DFT results

Q: What does r2SCAN+U give for MoO3Sm (R3c, No. 161)?
A: The E_form is -2.89 eV per atom.

Task: estimate the r2SCAN+D4 result for HgCH3Cl (P2_1/m, No. 11).
Answer: magnetic moment 0.00 μB/atom

Q: What does r2SCAN give for Co2HfIn (Fm-3m, No. 225)?
A: The E_form is -0.30 eV per atom.

Q: What does r2SCAN give for C5Ti3W2 (R-3m, No. 166)?
A: The bulk modulus K is 319 GPa.